formula	case	method	remark	k_B T² d ln k_des/dT for molecular desorption at 250 °C [eV]	log10 of the rate coefficient for molecular desorption in s⁻¹ at 150 °C	log10 of the rate coefficient for molecular desorption in s⁻¹ at 250 °C	log10 of the rate coefficient for molecular desorption in s⁻¹ at 350 °C
bare Cu(111)	RuO4 adsorbed on a full inhibitor layer of benzenethiol (bound by PhSH → C6H5S* + ½ H2; 5.4 per nm²), 1.48 nm² cell	transition-state theory on rev-vdW-DF2//r²SCAN+rVV10	not checked against measurements; the adsorbed precursor is ionized, so this holds only at about one per cell; with estimated vibrations	0.69	7.1	8.7	9.8